α-cristobalite SiO2(101) with 4.9 single silanols per nm², band of the O-H stretch of weakly hydrogen-bonded OH bonded to Si (the lower in wavenumber of 2 such; one mode per cell) at the reacting site before the step O-H* + InMe3 → O-InMe2* + CH4, 1.6 nm² cell by rev-vdW-DF2 → average length of the bonds undergoing the stretching vibration 0.981 angstrom
amorphous In-Ga-Zn oxide (In:Ga:Zn = 10:1:1), O atom (bonded to 4 In; 3.55 Å from the defect) at two interstitial H from a split H2 (charge 0; as one H on metal and a hydroxyl; the metals nearest to either H are In at 1.9 Å, In at 2.0 Å, In at 2.5 Å, In at 2.6 Å and In at 2.7 Å) by r2SCAN meta-GGA (remark: not checked against measurements; a learned potential made the glass; with the core hole its sign may differ) → initial-state O 1s core-level binding energy shift relative to the O average in the defect-free film 0.02 eV, initial-state chemical shift of the O 1s XPS binding energy from the same atom's defect-free value 0.21 eV
Pd at the Ru(0001)/β-Si3N4(0001) coincidence interface, one solute atom per 1.58 nm², matched at 25:3 surface cells, rotated by 30°, Si3N4 strained by 2.6% and 2.6% by r2SCAN meta-GGA (remark: not checked against measurements; an idealized interface, with no sites tried inside the Si3N4; the fracture surfaces are metastable; includes a transfer of charge that parted faces wouldn't have) → free-surface segregation energy of a solute from a substitutional site in bulk Ru to the Si3N4 fracture surface (negative if bound) -0.34 eV
gaseous SiHBr, name: bromosilylene by binary-encounter-Bethe (BEB) theory on G0W0 levels//ωB97X-D3(BJ) (remark: not checked against measurements) → total EI cross section (10 eV) 0.133 Å², total EI cross section (12 eV) 0.741 Å², total EI cross section (15 eV) 2.33 Å², total EI cross section (20 eV) 4.60 Å², total EI cross section (30 eV) 7.20 Å², total EI cross section (50 eV) 8.63 Å²
GeH3NH2 + NH3 → GeH2(NH2)2 + H2 (gas-phase protonolysis) by CCSD(T)//ωB97X-D3(BJ) → enthalpy change from reactants to products at 298 K -6.1 kJ/mol
wurtzite ZnO [P63mc], Ag on Zn's site next to interstitial Li, charge 0, Cs symmetry, local vibrational mode: the 2nd highest of 6 by r2SCAN meta-GGA (remark: may lie within the host's longitudinal optical band) → fraction of the mode's kinetic energy on one O atom 1.83 Å from the defect Li atom 0.32, fraction of the mode's kinetic energy on one O atom 1.82 Å from the defect Li atom 0.31, fraction of the mode's kinetic energy localized on the defect's Li atom 0.16
hydroxylated β-Ga2O3(010) surface with 5.8 terminal and 5.8 bridging OH groups per nm², C atom (in C5H7O2; bonded to 3 H and C; 2.8 Å above the adsorbate-free surface's top heavy atom) of reacted acetylacetone (enol) (split into C5H7O2 (on Ga) and H (on O)), coverage 0.73 per nm² by r2SCAN ΔSCF on r2SCAN+rVV10 geometries (remark: not checked against measurements; other products may be lower) → E_B(C 1s) − E_B(C 1s of C bonded to 3 H and C in gaseous Hacac, 1.49 Å from its heavy neighbor) -0.57 eV, initial-state part of the C 1s shift (relative to C bonded to 3 H and C in gaseous Hacac, 1.49 Å from its heavy neighbour) 0.37 eV, final-state (screening) part of the C 1s shift (relative to C bonded to 3 H and C in gaseous Hacac, 1.49 Å from its heavy neighbour) -0.94 eV
the reaction Ni(tmeda)Cl2(g) + 1/2 Si2H6(g) → Ni(s) + tmeda(g) + SiCl2(g) + 3/2 H2(g), tmeda: tetramethylethylenediamine by optB88-vdW//rev-vdW-DF2 (remark: this method missed its lab check, putting depositions too far uphill) → E_elec(products) − E_elec(reactants) 0.52 eV, ΔG at 200 °C with each gas at 1 bar -1.13 eV, ΔG at 300 °C with each gas at 1 bar -1.43 eV, ΔG at 400 °C with each gas at 1 bar -1.73 eV
amorphous In-Ga oxide (In:Ga = 2:1), O atom (neighbours Ga at 1.81 Å (which has 4 O), Ga at 2.00 Å (5 O), In at 2.19 Å (6 O)), defect-free, quenched sample 1, 1 eV broadening, energy scale calibrated to ZnO's measured peak by r2SCAN with half a core hole (remark: not checked against measurements; a learned potential made the glass) → O K-edge σ_abs at peak 1 of 2 1.18 Mb, O K-edge absorption cross section at the 2nd of 2 peaks 0.87 Mb
luzonite AlGa3As4, Ta-for-Ga substitution (Ta(Ga)), an ordered alloy by HSE06 hybrid DFT (remark: a charge may not be stable) → highest stable defect charge state 2 e
beta-silicon nitride [#176], Mg–Ge complex (Mg(Si)–Ge(Si)), charge -1, spin 1/2, about Cs symmetry, nucleus: N with 1 Si at 1.73 Å, 1 Ge at 1.82 Å and 1 Mg at 2.00 Å, with the most spin by DD-PBE0 on HSE06 geometries (remark: the sign means little, as η is near 1) → ¹⁴N NQCC 4.61 MHz
hydroxylated α-Al2O3(0001), with 5.1 terminal OH and 5.1 bridging OH per nm², C atom (in C9H24HfN3; bonded to 3 H and C; one of 3 alike) of the adsorbed product of the step O-H* + Hf(NEtMe)4 → O-Hf(NEtMe)3* + HNEtMe, coverage 0.73 per nm² by r2SCAN ΔSCF on r2SCAN+rVV10 geometries (remark: not checked against measurements; the product may have lower forms) → C 1s BE shift referenced to C attached to 3 H and one C in TEMAHf vapor -0.41 eV, initial-state C 1s core-level binding-energy shift (reference: C bonded to 3 H and C in gaseous Hf(NEtMe)4) 0.10 eV, final-state relaxation contribution to the C 1s BE shift with respect to the C atom bonded to 3 H and C in the gas-phase tetrakis(ethylmethylamido)hafnium molecule -0.51 eV
orthorhombic (Pca2_1) Hf0.5Zr0.5O2(001) ferroelectric capacitor with Ru(0001) electrodes at zero bias, 8 cation planes thick, ordered alloy, hcp Ru strained to fit the film, abrupt single-domain model, polarization counted from cubic fluorite by TASK on r2SCAN+rVV10 geometries (remark: not checked against measurements; the electrode is strained by up to 5.9%) → out-of-plane electric field in the film (negative when opposite to the polarization) 3.1 MV/cm
a 2-atom Mo cluster on bare hexagonal La2O3(0001), lowest form found, unreacted with the surface by DFT (PBEsol) (remark: the same calculation in r2SCAN+rVV10 missed its lab check) → binding energy per atom relative to isolated adatoms (positive = bound) 2.47 eV, detachment energy of one atom to an isolated adatom 4.94 eV, energy per metal atom referenced to the bulk phase of the metal 3.50 eV, E_bind per atom, free-atom reference (positive = stable) 3.62 eV
*CHCOH → *CCOH + *H over Ir(100) by RPBE//rev-vdW-DF2 → E_TS − E_IS, with the adsorbed reactant as initial state 1.13 eV, energy of the activated complex relative to the reactant in the gas phase -2.37 eV
TaN [P-6m2], P migration by the interstitial mechanism, at rest P takes a site of N and pushes that atom out, in the fastest direction, within the (001) plane, under 1 bar of P2, as if the solution stayed dilute and no compound formed by RPBE + harmonic transition-state theory on rescaled r2SCAN geometries and vibrations (remark: not checked against measurements; the small cell strains the interstitial, raising its energy; the small cell strains the saddle, raising its energy; a lower path may have been missed) → common logarithm of the permeability coefficient in atoms per metre per second at 100 °C -112.8, common logarithm of the permeability coefficient in atoms per metre per second at 400 °C -54.6, common logarithm of the permeability coefficient in atoms per metre per second at 800 °C -27.6